| compound | space group | case | theory | max. atomic spin moment ms [Bohr magnetons] |
|---|---|---|---|---|
| CrF2(001) surface | P2_1/c, monoclinic | 11.8 Å thick | PBEsol | 3.081 |